Computed values

| crystal | system | method | remark | result |
|---|---|---|---|---|
| the aqueous oxidation of the Si-Si bond of SiH3-SiH3 (a cluster model of silicon) by HO2⁻ | 6 further explicit waters, etchant at 1 mol/L, multistep oxidation | LC-ωPBE-D3(BJ)/SMD//B3LYP-D4 | this method missed its lab check; the change with temperature is unreliable | log₁₀(k_TST/s⁻¹) per bond (80 °C, [etchant] = 1 M) -2.1 |
| the aqueous cleavage of the Si-N bond of Si(NHSiH3)(NH2)2-NH2 (a cluster model of silicon nitride) by HF with H3PO4 | 3 further explicit waters, etchant at 1 mol/L, its parts already together, associative path | r²SCAN-D4/SMD//B3LYP-D4 | this method missed its lab check; the change with temperature is unreliable; ωB97M-V's Si-N barriers are far below those from measured etch rates | base-10 logarithm of the per-bond Eyring rate in s⁻¹ at 80 °C and a pre-associated etchant concentration of 1 mol L⁻¹ 1.4; base-10 logarithm of the per-bond Eyring rate in s⁻¹ at 160 °C and a pre-associated etchant concentration of 1 mol L⁻¹ 3.7 |
| H3O⁺-assisted hydrolysis of In(OH)2(H2O)–OIn(OH)2(H2O) (a cluster mimicking In2O3) at the In–O bond in water | hydrolysis reaction, 3 additional explicit waters, etchant concentration 1 mol/L | LC-ωPBE-D3(BJ)/SMD//B3LYP-D4 | this method missed its lab check; the change with temperature is unreliable; the metal has fewer neighbors than in many solids, so may react far more easily than its film; the metal may hold too few waters; ωB97M-V's barriers on metals are below measured ones; forms with a further bridge, which can be much lower, were left out | log₁₀(k_TST/s⁻¹) per bond (80 °C, [etchant] = 1 M) 6.3; log₁₀(k_TST/s⁻¹) per bond (160 °C, [etchant] = 1 M) 7.7 |
| the aqueous cleavage of the Si-P bond of SiH2(OH)-PH2 (a cluster model of phosphorus-doped silicon) by HF2⁻ with NH4⁺ | 3 further explicit waters, etchant at 1 mol/L, its parts already together, associative path | ωB97M-V/C-PCM//B3LYP-D4 | this method missed its lab check; the change with temperature is unreliable | base-10 logarithm of the per-bond Eyring rate in s⁻¹ at 80 °C and a pre-associated etchant concentration of 1 mol L⁻¹ 2.2 |
| aqueous oxidation of the Si-Si bond of SiH(OSiH3)2-SiH3 (a cluster model of silicon's native oxide) by peracetic acid with HF | +3 explicit H2O, [preassociated etchant] = 1 M, stepwise oxidation | LC-ωPBE-D3(BJ)/SMD//B3LYP-D4 | this method missed its lab check; the change with temperature is unreliable | base-10 logarithm of the per-bond Eyring rate in s⁻¹ at 80 °C and a pre-associated etchant concentration of 1 mol L⁻¹ -5.0 |
| Si–Si bond cleavage in the silicon cluster model SiH3-SiH3 by OH⁻ in aqueous solution | 2 extra explicit H2O, [etchant] = 1 M, associative pathway | DLPNO-CCSD(T)/CBS//B3LYP-D4 plus ωB97M-V/SMD solvation | this method missed its lab check; the change with temperature is unreliable | log₁₀(k_TST/s⁻¹) per bond (80 °C, [etchant] = 1 M) 5.4 |
| reaction of the OH⁻ anion with SiF3–OSiH3 (model compound for SiO2) that cleaves the Si–O linkage in water | 2 extra explicit H2O, [etchant] = 1 M, associative pathway | DLPNO-CCSD(T)/CBS//B3LYP-D4 plus ωB97M-V/SMD solvation | this method missed its lab check; the change with temperature is unreliable | log₁₀(k_TST/s⁻¹) per bond (80 °C, [etchant] = 1 M) -0.1 |
| reaction of the HF2⁻ anion with Ge(OH)3–OGe(OH)3 (model compound for GeO2) that cleaves the Ge–O linkage in water | 2 extra explicit H2O, [etchant] = 1 M, associative pathway | PBE0-D3(BJ)/SMD//B3LYP-D4 | this method missed its lab check; the change with temperature is unreliable | log₁₀(k_TST/s⁻¹) per bond (80 °C, [etchant] = 1 M) 8.9 |
| reaction of the Ta2O5 model cluster TaO(OH)2-OTaO(OH)2 with HF2⁻ and NH4⁺ in water that breaks the Ta–O bond | via initial addition of the incoming ligand to the metal, 1 M etchant as a preformed complex, 3 added explicit waters | ωB97M-V/SMD//B3LYP-D4 | this method missed its lab check; rough, as its top isn't a saddle; the metal has fewer neighbors than in many solids, so may react far more easily than its film; the metal may hold too few waters; ωB97M-V's barriers on metals are below measured ones; forms with a further bridge, which can be much lower, were left out | base-10 logarithm of the per-bond Eyring rate in s⁻¹ at 25 °C and a pre-associated etchant concentration of 1 mol L⁻¹ 1.7 |
| Si-Br bond scission by HF in the halogen-etched Si model cluster SiH2(SiH3)-Br in water | 3 extra explicit H2O, [etchant] = 1 M, associative pathway | LC-ωPBE-D3(BJ)/SMD//B3LYP-D4 | this method missed its lab check; the change with temperature is unreliable; rough, as its top isn't a saddle | log₁₀(k_TST/s⁻¹) per bond (80 °C, [etchant] = 1 M) 6.9 |
| the aqueous cleavage of the Si-Si bond of Si(SiH3)(OH)2-SiH3 (a cluster model of silicon) by OH⁻ | no further explicit waters, etchant at 1 mol/L, associative path | r²SCAN-D4/SMD//B3LYP-D4 | this method missed its lab check; the change with temperature is unreliable; with so few waters the barrier may be far off | log₁₀(k_TST/s⁻¹) per bond (80 °C, [etchant] = 1 M) 4.2 |
| aqueous-phase Al–O bond breaking by the OH⁻ anion in aluminum silicate modeled by the Al(OH)2(H2O)-OSi(OH)3 cluster | hydrolysis reaction, 3 additional explicit waters, etchant concentration 1 mol/L | ωB97M-V/C-PCM//B3LYP-D4 | this method missed its lab check; the change with temperature is unreliable; the metal has fewer neighbors than in many solids, so may react far more easily than its film; the metal may hold too few waters; ωB97M-V's barriers on metals are below measured ones; forms with a further bridge, which can be much lower, were left out | log₁₀(k_TST/s⁻¹) per bond (80 °C, [etchant] = 1 M) 5.0 |
| H2O2-induced Si–Ge bond oxidation with F⁻ participation in aqueous medium for a cluster mimicking SiGe (Si(GeH3)3-GeH3) | +3 explicit H2O, [preassociated etchant] = 1 M, stepwise oxidation | r²SCAN-D4/SMD//B3LYP-D4 | this method missed its lab check; the change with temperature is unreliable; ωB97M-V's barriers for Ge and SiGe are far above those from measured etch rates | base-10 logarithm of the per-bond Eyring rate in s⁻¹ at 80 °C and a pre-associated etchant concentration of 1 mol L⁻¹ -0.3 |
| Si–Ge oxidation by HO2⁻(aq) in SiGe modeled as the Si(GeH3)(OH)F-GeH3 cluster | stepwise oxidative pathway, 1 M etchant, 3 added explicit waters | PBE0-D3(BJ)/SMD//B3LYP-D4 | this method missed its lab check; the change with temperature is unreliable; ωB97M-V's barriers for Ge and SiGe are far above those from measured etch rates | log₁₀(k_TST/s⁻¹) per bond (80 °C, [etchant] = 1 M) 6.1 |
| aqueous cleavage of the Si-Si bond of SiF-Si at a corner of a ten-atom cage cut from silicon and capped with H, as on a (111) face (a cluster model of silicon) by water (helped by NH3) | 3 extra explicit H2O, [etchant] = 1 M, associative pathway | r²SCAN-D4/SMD//B3LYP-D4 | this method missed its lab check; the change with temperature is unreliable | log₁₀(k_TST/s⁻¹) per bond (80 °C, [etchant] = 1 M) 4.7 |
| the aqueous cleavage of the Si-O bond of Si-OH at a corner of the cube Si8O12, whose other corners bear H (a cluster model of SiO2) by HF | 3 further explicit waters, etchant at 1 mol/L, associative path | ωB97M-V/C-PCM//B3LYP-D4 | this method missed its lab check; the change with temperature is unreliable | log₁₀(k_TST/s⁻¹) per bond (80 °C, [etchant] = 1 M) -0.3 |
| aqueous-phase reaction of H2O2 with the titanium silicate model cluster Ti(OSiH3)2(OH)–OSiH3 that breaks the Ti–O bond but preserves the O–O bond | with 3 extra explicit water molecules and 1 M etchant, route where the new group first attaches to the metal | ωB97M-V/C-PCM//B3LYP-D4 | this method missed its lab check; the change with temperature is unreliable; the metal has fewer neighbors than in many solids, so may react far more easily than its film; the metal may hold too few waters; ωB97M-V's barriers on metals are below measured ones; forms with a further bridge, which can be much lower, were left out | log₁₀(k_TST/s⁻¹) per bond (80 °C, [etchant] = 1 M) 3.8 |
| wet-etch step in which OH⁻(aq) breaks the Si-Si bond of SiF3-Si(SiH3)2GeH3 (cluster model of SiGe) | 3 extra explicit H2O, [etchant] = 1 M, associative pathway | PBE0-D3(BJ)/SMD//B3LYP-D4 | this method missed its lab check; the change with temperature is unreliable | log₁₀(k_TST/s⁻¹) per bond (80 °C, [etchant] = 1 M) 4.6 |
| B-O bond-breaking reaction in wet etching of borosilicate glass (modeled as a B(OH)2-OSi(OH)3 cluster) by aqueous H3PO4 | 6 extra explicit H2O, [etchant] = 1 M, associative pathway | ωB97M-V/C-PCM//B3LYP-D4 | this method missed its lab check; the change with temperature is unreliable | log₁₀(k_TST/s⁻¹) per bond (80 °C, [etchant] = 1 M) 2.7; log₁₀(k_TST/s⁻¹) per bond (160 °C, [etchant] = 1 M) 2.6 |
| aqueous cleavage of the Si-O bond of Si(CH=CH2)(CH3)2-OSiH3 (a cluster model of a silylated oxide or low-k film) by HF | 3 extra explicit H2O, [etchant] = 1 M, associative pathway | LC-ωPBE-D3(BJ)/SMD//B3LYP-D4 | this method missed its lab check; the change with temperature is unreliable | log₁₀(k_TST/s⁻¹) per bond (80 °C, [etchant] = 1 M) -3.7 |
| wet-etch step in which HF in water breaks the Zr-O bond of the ZrO2 cluster model ZrF3-OZr(OH)3 | with 3 extra explicit water molecules and 1 M etchant, route where the new group first attaches to the metal | LC-ωPBE-D3(BJ)/SMD//B3LYP-D4 | this method missed its lab check; the metal has fewer neighbors than in many solids, so may react far more easily than its film; the metal may hold too few waters; ωB97M-V's barriers on metals are below measured ones; forms with a further bridge, which can be much lower, were left out | log₁₀(k_TST/s⁻¹) per bond (25 °C, [etchant] = 1 M) 2.4 |
| wet-etch step in which HF in water breaks the Sn-O bond of the SnO2 cluster model Sn(OH)F2-OSn(OH)3 | with 3 extra explicit water molecules and 1 M etchant, route where the new group first attaches to the metal | ωB97M-V/C-PCM//B3LYP-D4 | this method missed its lab check; the change with temperature is unreliable; the metal has fewer neighbors than in many solids, so may react far more easily than its film; the metal may hold too few waters; ωB97M-V's barriers on metals are below measured ones; forms with a further bridge, which can be much lower, were left out | log₁₀(k_TST/s⁻¹) per bond (80 °C, [etchant] = 1 M) 2.7 |
| aqueous cleavage of the Ge-Si bond of Ge(OH)-Si at a corner of a ten-atom cage cut from silicon and capped with H, as on a (111) face, with Si elsewhere (a cluster model of SiGe) by OH⁻ | 3 extra explicit H2O, [etchant] = 1 M, associative pathway | PBE0-D3(BJ)/SMD//B3LYP-D4 | this method missed its lab check; the change with temperature is unreliable; ωB97M-V's barriers for Ge and SiGe are far above those from measured etch rates | log₁₀(k_TST/s⁻¹) per bond (80 °C, [etchant] = 1 M) -2.9 |
| aqueous-phase Si–N bond breaking by HF in silicon nitride modeled by the SiF3-N(SiH3)2 cluster | 4 extra explicit H2O, [etchant] = 1 M, associative pathway | ωB97M-V/C-PCM//B3LYP-D4 | this method missed its lab check; the change with temperature is unreliable; rough, as its top isn't a saddle; ωB97M-V's Si-N barriers are far below those from measured etch rates | log₁₀(k_TST/s⁻¹) per bond (80 °C, [etchant] = 1 M) 5.0 |